DFT results

| crystal | case | method | remark | vibrational frequency in the harmonic approximation [cm^-1] |
|---|---|---|---|---|
| α-cristobalite SiO2(101) with 4.9 single silanols per nm² | band of the O-H stretch of OH bonded to Hf and O (one mode per cell) at the reacting site after the step O-HfCl3* + H2O2 → O-HfCl2(OOH)* + HCl (earlier: HfCl4 binds at O-H and loses Cl as HCl), 1.6 nm² cell | DFT-PBEsol | such values missed their lab check in r2SCAN+rVV10; the product may have lower forms | 3495 |